First-principles data

a collision-limit estimate on PBE0-D3(BJ) run on the gas-phase reaction TaFCl4 → TaFCl3 + Cl (remark: not checked against measurements) finished: maximum possible log10 k∞ at 200 °C, k∞ in s⁻¹ = -23.0, maximum possible log10 k∞ at 300 °C, k∞ in s⁻¹ = -15.9, maximum possible log10 k∞ at 400 °C, k∞ in s⁻¹ = -10.9
a collision-limit estimate on PBE0-D3(BJ) run on the gas-phase reaction ZnHBr → ZnH + Br (remark: not checked against measurements) finished: maximum possible log10 k∞ at 200 °C, k∞ in s⁻¹ = -27.1, maximum possible log10 k∞ at 300 °C, k∞ in s⁻¹ = -19.6, maximum possible log10 k∞ at 400 °C, k∞ in s⁻¹ = -14.3
a collision-limit estimate on PBE0-D3(BJ) run on gas-phase reaction NHCl2 → NHCl + Cl (remark: not checked against measurements) finished: maximum possible log10 k∞ at 200 °C, k∞ in s⁻¹ = -4.6, maximum possible log10 k∞ at 300 °C, k∞ in s⁻¹ = -0.9, maximum possible log10 k∞ at 400 °C, k∞ in s⁻¹ = 1.7
a collision-limit estimate on r²SCAN-D4//PBE0-D3(BJ) run on gas-phase reaction RuH2(PF3)4 → RuH(PF3)4 + H (remark: not checked against measurements) finished: maximum possible log10 k∞ at 200 °C, k∞ in s⁻¹ = -17.6, maximum possible log10 k∞ at 300 °C, k∞ in s⁻¹ = -11.7, maximum possible log10 k∞ at 400 °C, k∞ in s⁻¹ = -7.5
a collision-limit estimate on ωB97M(2)//PBE0-D3(BJ) run on gas-phase reaction Li(thd) → Li + thd, thd: 2,2,6,6-tetramethyl-3,5-heptanedionato (remark: not checked against measurements) finished: maximum possible log10 k∞ at 200 °C, k∞ in s⁻¹ = -35.4, maximum possible log10 k∞ at 300 °C, k∞ in s⁻¹ = -26.0, maximum possible log10 k∞ at 400 °C, k∞ in s⁻¹ = -19.5
a collision-limit estimate on ωB97M(2)//PBE0-D3(BJ) run on the gas-phase reaction [Hf(OH)4]2 → 2 Hf(OH)4 (remark: not checked against measurements) finished: maximum possible log10 k∞ at 200 °C, k∞ in s⁻¹ = 4.3, maximum possible log10 k∞ at 300 °C, k∞ in s⁻¹ = 7.3, maximum possible log10 k∞ at 400 °C, k∞ in s⁻¹ = 9.4
a collision-limit estimate on CCSD(T)//PBE0-D3(BJ) run on gas-phase reaction Zr(NH2)3(NMe2) → Zr(NH2)3 + NMe2 (remark: not checked against measurements) finished: maximum possible log10 k∞ at 200 °C, k∞ in s⁻¹ = -21.8, maximum possible log10 k∞ at 300 °C, k∞ in s⁻¹ = -14.7, maximum possible log10 k∞ at 400 °C, k∞ in s⁻¹ = -9.7
a collision-limit estimate on ωB97M(2)//PBE0-D3(BJ) run on gas-phase reaction Cu(nacnac)(py) → Cu(nacnac) + pyridine, nacnac: N,N'-dimethyl-2,4-pentanediiminato, py: pyridine (remark: not checked against measurements) finished: maximum possible log10 k∞ at 200 °C, k∞ in s⁻¹ = 7.2, maximum possible log10 k∞ at 300 °C, k∞ in s⁻¹ = 9.2, maximum possible log10 k∞ at 400 °C, k∞ in s⁻¹ = 10.5
a collision-limit estimate on CCSD(T)//PBE0-D3(BJ) run on gas-phase reaction Sc(NHMe)3 → Sc(NHMe)2 + NHMe (remark: not checked against measurements) finished: maximum possible log10 k∞ at 200 °C, k∞ in s⁻¹ = -24.9, maximum possible log10 k∞ at 300 °C, k∞ in s⁻¹ = -17.3, maximum possible log10 k∞ at 400 °C, k∞ in s⁻¹ = -11.9
a collision-limit estimate on ωB97M-V//PBE0-D3(BJ) run on gas-phase reaction GaH2(OiPr) → GaH2 + OiPr (remark: not checked against measurements) finished: maximum possible log10 k∞ at 200 °C, k∞ in s⁻¹ = -25.0, maximum possible log10 k∞ at 300 °C, k∞ in s⁻¹ = -17.4, maximum possible log10 k∞ at 400 °C, k∞ in s⁻¹ = -12.1
a collision-limit estimate on PBE0-D3(BJ) run on gas-phase reaction SOCl2 → SOCl + Cl (remark: not checked against measurements) finished: maximum possible log10 k∞ at 200 °C, k∞ in s⁻¹ = -6.8, maximum possible log10 k∞ at 300 °C, k∞ in s⁻¹ = -2.7, maximum possible log10 k∞ at 400 °C, k∞ in s⁻¹ = 0.2
a collision-limit estimate on ωB97M-V//PBE0-D3(BJ) run on the gas-phase reaction Cu(hfac)(PF3) → Cu(hfac) + PF3, hfac: hexafluoroacetylacetonato (remark: not checked against measurements) finished: maximum possible log10 k∞ at 200 °C, k∞ in s⁻¹ = 3.8, maximum possible log10 k∞ at 300 °C, k∞ in s⁻¹ = 6.3, maximum possible log10 k∞ at 400 °C, k∞ in s⁻¹ = 8.1
a collision-limit estimate on r²SCAN-D4//PBE0-D3(BJ) run on gas-phase reaction As(SiH3)3 → As(SiH3)2 + SiH3 (remark: not checked against measurements) finished: maximum possible log10 k∞ at 200 °C, k∞ in s⁻¹ = -10.5, maximum possible log10 k∞ at 300 °C, k∞ in s⁻¹ = -5.4, maximum possible log10 k∞ at 400 °C, k∞ in s⁻¹ = -1.9
a collision-limit estimate on PBE0-D3(BJ) run on the gas-phase reaction BiH2(NiPr2) → BiH2 + NiPr2 (remark: not checked against measurements) finished: maximum possible log10 k∞ at 200 °C, k∞ in s⁻¹ = 2.7, maximum possible log10 k∞ at 300 °C, k∞ in s⁻¹ = 5.5, maximum possible log10 k∞ at 400 °C, k∞ in s⁻¹ = 7.4
a collision-limit estimate on ωB97M(2)//PBE0-D3(BJ) run on gas-phase reaction AlMe2(OtBu) → AlMe(OtBu) + Me (remark: not checked against measurements) finished: maximum possible log10 k∞ at 200 °C, k∞ in s⁻¹ = -20.5, maximum possible log10 k∞ at 300 °C, k∞ in s⁻¹ = -13.7, maximum possible log10 k∞ at 400 °C, k∞ in s⁻¹ = -9.0
a collision-limit estimate on r²SCAN-D4//PBE0-D3(BJ) run on gas-phase reaction Ru(nacnac)2 → Ru(nacnac) + nacnac, nacnac: N,N'-dimethyl-2,4-pentanediiminato (remark: not checked against measurements; a ground state's spin is unsure) finished: maximum possible log10 k∞ at 200 °C, k∞ in s⁻¹ = -24.1, maximum possible log10 k∞ at 300 °C, k∞ in s⁻¹ = -16.0, maximum possible log10 k∞ at 400 °C, k∞ in s⁻¹ = -10.3